DFT (PBEsol) predicts that TaCoPtAl (Pmma) has a volume of 14.1 Å³ per atom.
PET-OMat-S (machine-learned potential) gives WMoRu2 (No. 123) a volume of 14.9 Å³ per atom.
r2SCAN meta-GGA predicts that NaLiPbGeBr3Cl3 (No. 146) (2 + 2 superlattice) has a volume of 29.2 Å³ per atom.
PET-OMat-S (machine-learned potential) gives Pt2Cu3Ag3 (No. 166) (2 + 2 superlattice) a volume of 15.0 Å³ per atom.